Computed values

Na₂SrRu₁₂O₂₄ [I4/m] / r2SCAN / volume 11 Å³/atom